DFT results

Crystal & Symmetry & Case & Method & Specific surface energy [J/m2] \\
\hline
monoclinic VAcO$_{4}$(1 1 0) surface & P2$_{1}$/c & - & r2SCAN+rVV10 & 0.72 \\
Fe13Co3 & P4/mmm & (112) surface & DFT-r2SCAN & 2.75 \\
cubic MgLa$_{3}$N(1 0 0) surface & Pm$\bar{3}$m & - & DFT-r2SCAN & 0.74 \\
Ba3GaGe3 & Imm2 & (001) surface & DFT-r2SCAN & 0.30 \\